Calculated properties

bare Cu(111), surface Cu atom (bonded to 9 Cu, and to Sb of the adsorbate; level with the adsorbate-free surface's top heavy atom; one of 2 alike) beside intact adsorbed Sb(NMe2)3, coverage 1.14 per nm²
functional: r2SCAN on r2SCAN+rVV10 geometries
Bader charge of Cu (ground state): -0.04 e
Bader charge of Cu (with the core hole, counting its charge): 0.46 e
range of the initial-state Cu 2p3/2 shifts over the like atoms (highest less lowest): 0.29 eV

bare Cu2O (111) substrate, surface Cu atom (bonded to O; 2.8 Å below the adsorbate-free surface's top heavy atom) beside reacted Si2Cl6 (split into Cl4Si2 (on Cu and O) and 2 × Cl (on Cu)), θ = 0.81 nm⁻²
functional: r2SCAN on r2SCAN+rVV10 geometries
remark: another termination may be more stable; the surface is metastable, as it has a lower form; other products may be lower
Bader charge of Cu (ground state): 0.28 e